We ran rev-vdW-DF2 on WO2Cl2 adsorbed on the H-precovered (7.2 nm⁻²), Si-terminated (112) surface of tetragonal WSi2 (1.24 nm² cell) (remark: the layer rearranges into a higher form than its reference, and a lower one may exist) and found that its shortest tungsten-tungsten bond from adsorbate to surface is 2.54 Å, its shortest W–Si bond length between adsorbate and surface is 2.70 Å, its shortest O–Si bond length between adsorbate and surface is 1.67 Å, its largest W-Cl bond length inside the adsorbate is 2.35 Å and its largest W-O bond length inside the adsorbate is 1.96 Å.